{"compound": "bare TiN(100) versus amorphous Si3N4 with 4.3 NH2 and 4.3 NH per nm²", "system": "initial uptake of (2,4-dimethylpentadienyl)(ethylcyclopentadienyl)ruthenium after the inhibitor 3-hexyne (100 Pa; a full layer wherever it stays), precursor at 10 Pa", "method": "transition-state theory on rev-vdW-DF2//r2SCAN+rVV10 (no better than guessing on published processes)", "remark": "this method missed its lab check on sticking probabilities; first steps on ideal surfaces, not a film's selectivity; one patch of a glass that a learned potential made; the limits are for a further step that takes 1 s or no time; the slab has a lower form; this approach missed its lab check on selectivity; uptake on Si3N4 may be too low; uptake on TiN(100) is rough", "lower-bound estimate of the decadic logarithm of the uptake-rate ratio of TiN(100) to Si₃N₄ at 150 °C": 0.1, "lower-bound estimate of the decadic logarithm of the uptake-rate ratio of TiN(100) to Si₃N₄ at 250 °C": 3.3, "log10 of the TiN(100)/Si₃N₄ uptake rate ratio, upper limit, at 150 °C": 10.7, "log10 of the TiN(100)/Si₃N₄ uptake rate ratio, upper limit, at 250 °C": 7.4}